1. gaseous Nb(SH)4, name: tetrakis(sulfanyl)niobium: ωB97X-D3(BJ) shortest Nb-S distance (center to ligand) 2.331 Å, longest Nb-S distance (center to ligand) 2.342 Å, smallest S-Nb-S angle 107 degrees, largest S-Nb-S angle 112 degrees